Al2Ti5N3 in R-3m; DFT-r2SCAN; shear modulus: 132 GPa; Young's modulus: 320 GPa
ZrSnTe in P4/nmm; r2SCAN+rVV10; shear modulus: 60 GPa; Young's modulus: 148 GPa
Ho2Mg in I4/mmm; r2SCAN+rVV10; shear modulus: 24 GPa; Young's modulus: 61 GPa
AcMg in Pm-3m; DFT-r2SCAN; shear modulus: 21 GPa; Young's modulus: 51 GPa
YMgSn in I4/mmm; DFT-r2SCAN; shear modulus: 43 GPa; Young's modulus: 104 GPa
Ca3MgSe4 in Cmmm; DFT-r2SCAN; shear modulus: 36 GPa; Young's modulus: 89 GPa
AgMg2InSe4 in I-42m; r2SCAN+rVV10; shear modulus: 15 GPa; Young's modulus: 40 GPa
Zr2Ti2N3 in C2/m; DFT-r2SCAN; shear modulus: 128 GPa; Young's modulus: 321 GPa
MgGa10O16 in R3m; DFT-r2SCAN; shear modulus: 80 GPa; Young's modulus: 211 GPa
La3NiGa in Pmc21; DFT-r2SCAN; shear modulus: 16 GPa; Young's modulus: 44 GPa
Y2MoO6 in P2/c; DFT-r2SCAN; shear modulus: 72 GPa; Young's modulus: 187 GPa
LiCdInSe3 in Cm; r2SCAN+rVV10; shear modulus: 14 GPa; Young's modulus: 38 GPa
Cu4Te5Se in Pmmn; DFT-r2SCAN; shear modulus: 14 GPa; Young's modulus: 38 GPa
Li3CdIn in R3m; DFT-PBEsol; shear modulus: 20 GPa; Young's modulus: 51 GPa
Mg4HgS5 in R3m; r2SCAN+rVV10; shear modulus: 18 GPa; Young's modulus: 50 GPa
TiVSnC in P6_3mc; DFT-r2SCAN; shear modulus: 89 GPa; Young's modulus: 223 GPa
Hf3Si2 in P4/mbm; r2SCAN+rVV10; shear modulus: 106 GPa; Young's modulus: 259 GPa
Sc6Sb5Te in P4/mmm; DFT-r2SCAN; shear modulus: 42 GPa; Young's modulus: 105 GPa
SeO2 in P42/mbc; r2SCAN+rVV10; shear modulus: 15 GPa; Young's modulus: 38 GPa
anticotunnite Cs2Se; r2SCAN+rVV10; shear modulus: 6 GPa; Young's modulus: 15 GPa
CaAl2O4 in P2_1; DFT-r2SCAN; shear modulus: 50 GPa; Young's modulus: 126 GPa
Rb2HgGeTe4 in I-42m; r2SCAN+rVV10; shear modulus: 11 GPa; Young's modulus: 28 GPa
Mg2Te3O8 in C2/c; DFT-r2SCAN; shear modulus: 35 GPa; Young's modulus: 86 GPa
Mn3PtN antiperovskite; DFT-r2SCAN; shear modulus: 86 GPa; Young's modulus: 215 GPa